r2SCAN+rVV10 gives NaNpSe2 [R-3m] a volume per atom of 27 Å^3/atom.